r2SCAN meta-GGA gives orthorhombic chromium monosulfide (CrS) (space group Cccm, No. 66) a density ρ of 3.58 g/cm³, an energy relative to competing phases of 106 meV atom⁻¹ and an E_coh per atom of 4.00 eV/atom. Experiment gives CrS (phase not stated) a density of 3.97 g/cm³ (powder) and a cohesive energy of 824 kJ/mol (heats of formation).

r2SCAN+rVV10 predicts that the (221) surface plane of cubic PbTi6Te (space group Pm-3, No. 200) has a vacuum work function of 3.76 eV.

r2SCAN meta-GGA gives orthorhombic AlTi4SiN2 (space group Amm2, No. 38) a G-modulus of 93 GPa and a tensile modulus of 236 GPa.

MPB, on r2SCAN with the gap of HSE06 gives tetragonal ordered Mg0.5Zn0.5Te (space group I-42d, No. 122) a minimum center-to-center spacing of two waveguides at a wavelength of 633 nm of 665 nm.

r2SCAN meta-GGA gives orthorhombic Hf2YCaN4 (space group Imma, No. 74) a density ρ of 8.77 g/cm³, an energy relative to competing phases of -3 meV atom⁻¹ and a D(EF) of 0.14 per eV per atom.

r2SCAN with the gap of HSE06, with independent particles gives orthorhombic SnMnN2 (space group Pna2_1, No. 33) an imaginary refractive index k of the film at 193 nm of 1.09 and a thin-film refractive index (n) at λ = 193 nm of 2.49.

optB86b-vdW predicts that orthorhombic RuScNOF6 (space group Ima2, No. 46) has a density ρ of 2.97 g/cm³ and an energy relative to competing phases of 41 meV atom⁻¹.

r2SCAN+rVV10 gives tetragonal AuCs2H2I (space group P4/mmm, No. 123) a density ρ of 5.35 g/cm³, an energy relative to competing phases of 29 meV atom⁻¹ and an E_coh per atom of 2.69 eV/atom.

r2SCAN with independent particles and G0W0's gap predicts that tetragonal AgNaF4 (space group I4/mcm, No. 140) (gap: G0W0, wavelength: 193, thickness: 500) has a difference in optical absorption threshold between polarizations of 0.11 eV, an optical absorption coefficient α at 193 nm of 10.25 per μm, a photovoltaic efficiency limit for an absorber thickness of 500 nm of 0.0 %, an independent-particle electronic dielectric constant of 2.59 and an Abbe value of 38.3.

r2SCAN meta-GGA predicts that tetragonal Au3GdO6 (space group I4_1/a, No. 88) has a bulk modulus B of 98 GPa.

r2SCAN+rVV10 predicts that monoclinic Hg2MgCs2Te4 (space group C2/c, No. 15) has a ΔHf of -0.82 eV/atom.

r2SCAN meta-GGA gives monoclinic In2Na2Sb7As (space group P2_1/m, No. 11) an atomic volume of 32.2 Å³/atom.

Boltzmann equation in r2SCAN gives tetragonal zinc silicon nitride (ZnSiN2) (space group I-42d, No. 122) (temperature: 300) an orientationally averaged κ_lat at 300 K from r2SCAN of 53.9 W/(m·K), a 300 K lattice thermal conductivity (LTC) in the lowest-κ direction from r2SCAN Boltzmann transport calculations of 52.04 W/(m·K), a ratio of maximum to minimum directional lattice thermal conductivity at 300 K from the Boltzmann transport equation with the r2SCAN functional of 1.11, an average phonon linewidth-to-frequency ratio at 300 K from the Boltzmann transport equation with r2SCAN of 0.71 % and an off-diagonal share of the lattice thermal conductivity at 300 K from r2SCAN Boltzmann transport of 0.34 %.

r2SCAN meta-GGA gives the (3-2-12) surface plane of rhombohedral Ga2In6Sr3BaGe15 (space group R3, No. 146) (remark: perhaps lowered by a distortion) an E_surf of 0.67 J/m2.

HSE06, on the structure from r2SCAN+U, of the electrons alone, at long wavelengths predicts that rhombohedral Fe2BiLaO6 (space group R3, No. 146) has a birefringence magnitude of 0.112 and a refraction index of 2.423.

r2SCANh, of the electrons alone, at long wavelengths predicts that orthorhombic Ti2CaO5 (space group Pmmn, No. 59) has a birefringence magnitude of 0.073 and a refraction index of 1.947.